Computed values

Task: estimate the LDA result for K2AlGaS4 (potassium aluminum gallium sulfide) (space group C2) (remark: doubtful: it includes the strain energy of another functional's geometry).
Answer: mixing enthalpy with respect to C2/c KAlS2 and C2/c KGaS2 2.004 meV/atom